According to optPBE-vdW, monoclinic SrPb2SnTe4 (P2/m) has a formation energy of -0.74 eV per atom.
According to r2SCAN+SOC, monoclinic Ca4Cu3AuGa2 (Cm) has a density of states within about 0.2 eV of the Fermi level of 0.455 states/eV per atom.